In₂ZnN (Cmcm), +3% [100] uniaxial strain
functional: GGA-PBEsol
atomic volume: 17.0 A^3/atom

Pb3Cl2Br4 (P-3m1)
functional: rev-vdW-DF2
remark: doubtful: it relaxed to a cell whose proportions differ from the given one's by over 8%
atomic volume: 33.7 A^3/atom

SrTiV₂O₈ (C2/m)
functional: PET-MAD-S 1.6+D3(BJ) (machine-learned potential)
atomic volume: 14.1 A^3/atom

Fe₉Mo₃Co₂ (Amm2), at 10 GPa
functional: EAM (force field)
atomic volume: 11.8 A^3/atom

Ba₄Al₂Ge₂AsP (Pm)
functional: LAK
atomic volume: 34.6 A^3/atom

BaAg2Si (R3m)
functional: GGA-PBEsol
atomic volume: 24.9 A^3/atom

Ag₆SeO₆ (R3̄), biaxially strained by +2% in the (112̄0) plane
functional: GGA-PBEsol
atomic volume: 13.6 A^3/atom

Ag₂HfSO₆ (Fm3̄m)
functional: r²SCAN
atomic volume: 10.4 A^3/atom

Ga3Al3N5P (Pmm2), -1.5% uniaxial strain along [010]
functional: GGA-PBEsol
atomic volume: 12.1 A^3/atom

Na₂CdBr₄ (Cmmm), -1.5% [001] uniaxial strain
functional: HSE
atomic volume: 29.9 A^3/atom

gallium tantalate (P1)
functional: r²SCAN
atomic volume: 10.8 A^3/atom

Cs3MoO3Br3 (R3)
functional: GGA-PBEsol
atomic volume: 29.5 A^3/atom